Within r2SCAN ΔSCF on r2SCAN+rVV10 geometries, a Ti atom (bonded to 4 Br, and to O of the surface) of intact adsorbed TiBr4 on α-cristobalite SiO₂(101) surface with 2.4 OSi(CH3)3 and 2.4 OH groups per nm² (coverage 0.61 per nm²) (remark: not checked against measurements; one of several forms of this termination; less sure for a transition metal in a compound) is found to have an initial-state part of the Ti 2p3/2 shift (relative to Ti bonded to 4 Br in gaseous TiBr4) of -0.47 eV.